We ran hybrid DFT (HSE06) on CdAlSbS (Pca21) (carriers: holes) and found that its smallest eigenvalue of the HSE06 hole effective mass tensor is 0.28 mₑ, its largest principal hole effective mass (HSE06) is 15.09 mₑ, its assured valence-band density of states effective mass at the HSE06 level is 1.13 mₑ, its HSE06 hole complexity factor is 2.9, its assured hole Fermi surface complexity factor (HSE06) is 2.9 and its HSE06 minimum direct VB1–VB2 splitting near the VBM is 0.25 eV.